DFT results

r²SCAN + dilute-defect thermodynamics run on rhodium silicide [Pnma], Si excess of 0.2 at.% (remark: this method missed its lab check on diffusion in compounds; a lower path may exist) finished: Q_eff for Rh vacancy-mediated diffusion, ∥ b, 300 °C (E_f + Em) = 3.49 eV, apparent b-axis diffusion activation energy at 300 °C, Rh antisite–vacancy complex mechanism, formation plus migration = 10.15 eV, apparent b-axis diffusion activation energy at 300 °C, Si antisite–vacancy complex mechanism, formation plus migration = 2.81 eV, Q_eff for b-axis diffusion via divacancies at 300 °C, E_f + Em = 4.96 eV
RPBE + dilute-defect thermodynamics run on Rh2Si [Pnma], Rh excess of 0.2 at.% (remark: the same calculation in r2SCAN missed its lab check on diffusion in compounds) finished: effective diffusion activation energy, Rh vacancy mechanism, c direction, 300 °C, including vacancy formation and migration = 3.18 eV, Q_eff ∥ c (300 °C, Si antisite-vacancy pair, formation + migration) = 6.47 eV, Ea,eff for Rh_i-mediated diffusion along [001] at 300 °C (formation + migration) = 3.88 eV, Ea,eff for Si_i-mediated diffusion along [001] at 300 °C (formation + migration) = 5.50 eV